First-principles data

- Hf3Te2 (space group I4/mmm, No. 139): vdW-DF2 heat of formation -0.47 eV atom⁻¹
- LiGe2H3O5 (space group P1): DD-RSH-CAM calculated band-gap energy 5.89 eV
- Ta5Al (space group Cmmm): DFT-PBEsol B0 192 GPa
- Ta4SiC2Sb (space group P-6m2): DFT-HSE06 (remark: doubtful: it includes the strain energy of another functional's geometry) heat of formation -0.52 eV atom⁻¹
- Ru6Ge2Si (space group P-6, No. 174): DFT-HSE06 density of states within about 0.2 eV of the Fermi energy 0.287 states/eV per atom
- B2 FeSi, (001) plane strained biaxially by +2%: HISS calculated band-gap energy 0.00 eV; vs observed: unstrained FeSi (phase not stated): band gap = 0.05 eV (100 to 170 K, transport gap from intrinsic conductivity, intrinsic conductivity Arrhenius fit)
- CaPdZn (space group Imma, No. 74): DFT-PBEsol average volume per atom 18.4 Å3/atom
- Pd2AgCu3 (space group P4/mmm, No. 123): PET-OMat-S (machine-learned potential) elastic stiffness constant C44 83.54 GPa, Poisson's ratio from the Hill-averaged bulk and shear moduli 0.381